formula	space group	case	theory	work function Φ [eV]
RuRhAlSi(110) slab	F-43m, no. 216	8.3 Å film	DFT (LDA)	5.16
La2Pd2Sn(100) slab	P4/mbm, no. 127	11.7 Å film	r2SCAN+SOC	2.56